Q: What does r2SCAN meta-GGA give for a (100) slab of YCo$_2$BGe (ca. 7 Å thick, in the ordered crystal's own setting, outermost Co sites occupied by Ni)?
A: The work function is 3.59 eV.

Task: estimate the r2SCAN meta-GGA result for a substitutional Bi impurity at the Si site (Bi$_{\mathrm{Si}}$) in silica (SiO$_2$) (space group I$\bar{4}$2d) (1/16 substitution).
Answer: total spin magnetic moment of the cell 1 Bohr magnetons and maximum local spin moment 0.171 Bohr magnetons

Task: estimate the HSE12s result for Cu$_2$MoSe$_4$ (space group I$\bar{4}$2m).
Answer: average electron effective mass 1.17 m0

Task: estimate the MACE-MPA-0 (machine-learned potential) result for BaVNiAs$_2$ (space group I$\bar{4}$m2).
Answer: mean atomic volume 21.2 Å^3/atom

Task: estimate the r2SCAN meta-GGA result for Fe$_2$Pd$_2$Ni$_3$Pt$_3$ (space group P1).
Answer: mean atomic volume 13.4 Å^3/atom

Q: What does vdW-DF2 give for PdAgZn$_2$(110) surface (space group P4/mmm) (4.0 Å thick film)?
A: The work function is 4.35 eV.

Q: What does DFT-LDA give for Y$_2$ScIrGa$_3$Ge$_2$ (space group Amm2) (remark: doubtful: it includes the strain energy of another functional's geometry)?
A: The formation energy is -0.87 eV atom⁻¹.

In the lab, ZrSiO4 (I41/amd) shows a = 6.6, c = 5.98 Å (zircon) and a density of 4.56 g/cm³ (zircon, theoretical density).
Task: estimate the HSE06 hybrid DFT result for zircon (ZrSiO$_4$).
Answer: cell length a 6.615 Å, cell parameter along the c axis 5.972 Å, crystallographic density D$_x$ 4.660 g cm⁻³, mean distance to the closest neighbouring atom 1.708 Å and average distance from Si to its 4 nearest neighbors 1.622 Å